DFT results

Ag2Cu3 in R-3m | r2SCAN | energy of formation: 0.12 eV per atom
Pd3Au3Ag3InSn5 in R3 | PET-OMat-S (machine-learned potential) | energy of formation: -0.17 eV per atom
K2HfHF5 in Amm2 | SevenNet-l3i5 (machine-learned potential) | energy of formation: -2.89 eV per atom
Zr5TiN6 in P-6 | HSE06 (remark: doubtful: it includes the strain energy of another functional's geometry) | energy of formation: -1.52 eV per atom
NiTi in Pnma | LDA (remark: doubtful: it includes the strain energy of another functional's geometry) | energy of formation: -0.42 eV per atom [experiment: NiTi (CsCl type, Pm-3m): formation enthalpy = -15.9 kcal/mol (298 K)]
MgHgSe2 in Pmn21 | r2SCAN | energy of formation: -0.84 eV per atom
VPd5Au2 in I4/mmm | PBEsol | energy of formation: -0.19 eV per atom
LaAuZn2 in Cmcm | BEEF-vdW (remark: doubtful: it includes the strain energy of another functional's geometry) | energy of formation: -0.52 eV per atom
ZrRhCuIn in F-43m | WC (remark: doubtful: it includes the strain energy of another functional's geometry) | energy of formation: -0.46 eV per atom
CaPb2SnTeS3 in Pm | HSE06 | energy of formation: -0.86 eV per atom
Mg5InGa2 in C222 | PBEsol | energy of formation: -0.08 eV per atom
Ni5CuAl4 in P4/mmm | LDA (remark: doubtful: it includes the strain energy of another functional's geometry) | energy of formation: -0.55 eV per atom